Simulation summary

Formula & System & Method & Remark & Result \\
\hline
bare Si(100), with buckled dimers (p(2×2)) & reaction HfCl3* → HfCl2* + Cl* (further dissociation; following HfCl4 → HfCl3* + Cl*; the grafted Hf is bonded to two Si of the surface), 1.18 nm² cell & r²SCAN+rVV10 & - & ZPE(final state) − ZPE(initial state) 0.02 eV \\
(110) surface of tungsten carrying 3.5 Br per nm² on the terrace & etch step *WBr3 + *Br → WBr4(g) (the W is an adatom, and takes Br from the terrace), surface unit cell of 1.13 nm² & r²SCAN+rVV10 & the initial surface has a lower form; the open-shell product is less sure & ΔE_ZPE for the reaction to the separated products -0.03 eV \\
otherwise H-covered 4H-SiC(11-20) & reaction SiHCl(g) → SiHCl* (addition to dangling bonds; the Si atom bridges the two sites) at two bonded surface atoms (bare Si and bare C), 1.07 nm² cell & r²SCAN+rVV10 & - & ZPE correction to the reaction energy, separated reactants → product 0.14 eV \\
low-cristobalite SiO₂(101) carrying 4.9 single silanol (≡Si–OH) sites per nm² & etch step (*O)3Hf(OH) + HF(g) → (*O)3HfF + H2O(g) (HF replacing OH; Hf in place of the reacting Si atom), 1.63 nm² supercell & r²SCAN+rVV10 & - & ZPE correction to the reaction energy (separated reactants → separated products) 0.03 eV \\